Simulation summary

When substitutional lead on the silicon site in α-quartz silica (most stable geometry for each charge state) is calculated with HSE06 (remark: the supercell may bias an open shell's anisotropy; not checked against measurements), the lowest principal value of the elastic dipole (positive if it expands the crystal) (charge -1, Fermi level at the valence band top) is 0.8 eV, the middle principal value of the elastic dipole (positive if it expands the crystal) (charge -1, Fermi level at the valence band top) is 6.7 eV and the highest principal value of the elastic dipole (positive if it expands the crystal) (charge -1, Fermi level at the valence band top) is 10.6 eV.

When the gas-phase protolysis MoOCl4 + CH3CH(CH3)OH → MoO(CH3CH(CH3)O)Cl3 + HCl is calculated with ωB97X-D3(BJ), the activation entropy at 298 K and 1 bar (from separated reactants, singlet path) is -181.3 J/(mol K) and the zero-point contribution to the activation enthalpy (from separated reactants, singlet path) is -9.0 kJ/mol.

We ran HSE06 on r2SCAN geometries on SnO2 (P42/mnm) doped on the O site at an atomic ratio H/(H + O) = 1.56% (8.6×10²⁰ cm⁻³) (periodic dopants in the neutral charge state, lattice vectors of the r2SCAN-relaxed undoped host, spin-orbit effects omitted) (remark: not checked against measurements) and found that its shift of the valence band edge on doping (aligned at the host's cores) is -0.033 eV, its spectral weight kept by the valence band edge is 96 %, its share of the valence band edge on H is 0.0 %, its shift of the conduction band edge on doping (aligned at the host's cores) is 0.080 eV, its spectral weight kept by the conduction band edge is 95 % and its share of the conduction band edge on H is 1.4 %.

When *CH2CCH + *O → *CHCCH + *OH on Mo(110) is calculated with r2SCAN+rVV10//rev-vdW-DF2 (remark: not checked against measurements), the reaction energy (each species adsorbed separately) is 0.75 eV.

When an isolated system of one neutral silicon atom and one neutral cesium atom (for the lowest state found, signed by the polarity of the cesium end) is calculated with scalar-relativistic r2SCAN, the dipole moment (0.6 Å apart) is 1.88 D, the dipole moment (0.7 Å apart) is 4.09 D, the dipole moment (0.8 Å apart) is 5.06 D, the dipole moment (0.9 Å apart) is 4.83 D, the dipole moment (1 Å apart) is 4.62 D and the dipole moment (1.1 Å apart) is 4.07 D.

When F on O's site next to O on N's site in Si2N2O in Cmc21 (charge -2) is calculated with r2SCAN (remark: such values missed their lab check), the initial-state O 1s binding-energy shift from the perfect crystal (one atom 2.4 Å from the defect's centre) is -2.32 eV, the initial-state N 1s binding-energy shift from the perfect crystal (one atom 2.5 Å from the defect's centre) is -2.05 eV, the initial-state N 1s binding-energy shift from the perfect crystal (one atom 2.7 Å from the defect's centre, the lower in value of 2 sorts there) is -1.71 eV, the initial-state N 1s binding-energy shift from the perfect crystal (one atom 2.7 Å from the defect's centre, the higher in value of 2 sorts there) is -1.27 eV, the initial-state N 1s binding-energy shift from the perfect crystal (one atom 3.1 Å from the defect's centre) is -1.71 eV and the initial-state O 1s binding-energy shift from the perfect crystal (one atom 3.1 Å from the defect's centre) is -1.64 eV.

We ran r2SCAN on interstitial cobalt in tantalum nitride in P-6m2 and found that its Bader charge of Co is -0.44 e, its magnetic moment of Co is 0.37 μB, its relaxation volume is 13.2 Å³, its shortest Co-N distance is 1.86 Å and its shortest Co-Ta distance is 2.33 Å.

We ran PBEsol (partly with r2SCAN force constants) + T-matrix on Cr on Si's site in beta-Si3N4 in P63/m (neutral, 2 unpaired electrons) (remark: not checked against measurements; leaves out scattering by the defect's spin or reorientation; this method makes the pure crystal's conductivity far too high) and found that its resonant phonon-scattering frequency is 5.0 THz.

When an O vacancy with added F near the interface of amorphous HfO2 on amorphous InGaZnO4 (1.0 Å into the amorphous InGaZnO4 from interface 1) is calculated with HISS (remark: one site in one model; not checked against measurements), the binding energy (positive if bound) relative to a free F atom (charge 0 before and after) is 4.34 eV.

We ran r2SCAN+rVV10 on brookite TiO2 with 4 Al for Ti and 2 O vacancies in 16 formula units (lowest arrangement found, stress-free) (remark: this method missed its lab check; these methods wrongly put other TiO2 phases below rutile; the brookite cell's phonons weren't tested) and found that its energy relative to the rutile phase is 4.0 meV per formula unit.

When an O atom (in CO; bonded to C) of reacted COS (split into CO (on Ru) and S (on Ru)) on Ru(0001)-p(2×2)-O (θ = 1/4, hcp sites) (surface coverage 0.99 nm⁻²) is calculated with r2SCAN ΔSCF on r2SCAN+rVV10 geometries (remark: its lab check passed, but had no case like this; other products may be lower), the core-level O 1s binding energy (from the Fermi level, calibrated to one measured line) is 531.85 eV.

We ran optB88-vdW//rev-vdW-DF2 on the reaction MoOCl4* + SiH3* → MoOCl3* + SiH3Cl* on Si-terminated tetragonal MoSi2(112) (remark: the same calculation in rev-vdW-DF2 missed its lab check; the surface itself rearranges; the path may rise further; only an estimate, as no saddle converged) and found that its activation barrier from the separately adsorbed reactants is 0.63 eV.

We ran ωB97M-V/SMD//B3LYP-D4 with no outer waters on the aqueous half-reaction [Sn(OH)4(H2O)2] + 2 H⁺ + 2 e⁻ ⇌ [Sn(OH)2(H2O)] + 3 H2O (remark: this method missed its lab check; the method's mean absolute error on like measurements is 0.49 V) and found that its standard reduction potential vs SHE is 0.31 V.

When a Zn atom (bonded to 4 O at 1.89 to 1.98 Å) in amorphous In-Zn-O with In:Zn = 1:5 (defect-free quenched configuration #1) is calculated with r2SCAN with semicore states (remark: such values missed their lab check; a learned potential made the glass), the quadrupole coupling C_Q of ⁶⁷Zn is -13.7 MHz.

When the gas-phase reaction PdBr → Pd + Br is calculated with PBE0-D3(BJ), the Pd-Br distance to the leaving ligand in the reactant is 2.358 Å, the total Wiberg-Mayer bond order to the leaving ligand is 0.81, the relaxed force constant of the bond that breaks is 180 N/m, the Bader charge on the leaving ligand in the reactant is -0.43 e and the electronic dissociation energy to unrelaxed fragments is 258 kJ/mol.

We ran ωB97M-V/SMD//B3LYP-D4 on the third intermediate in the aqueous cleavage of the Ti-O bond of TiF3-OTi(OH)3 (a cluster model of TiO2) by HF2⁻ (3 further explicit waters, etchant at 1 mol/L, a path on which the metal first binds the new group; at this point: with the bond whole and a new group other than water on the metal) and found that its Ti-O Wiberg bond order (bond to the leaving group) is 0.36, its intrinsic atomic orbital charge on the central Ti is 1.65 e and its intrinsic atomic orbital charge on the leaving O is -0.79 e.